[HSE06 (relaxed in HSE06)] O_i in amorphous InGaZnO4, peroxide-type site, coordination in charge state 0: O_a (Ga 1.91 Å, Ga 2.08 Å), O_b (Zn 2.00 Å, In 2.17 Å) (remark: a learned potential made the glass; not checked against measurements, and a related check on crystals missed; one site in one model; a lower form of another sort isn't counted): (0/-1) acceptor level below the conduction band = 0.48 eV, (0/-1) acceptor level above the valence band = 1.96 eV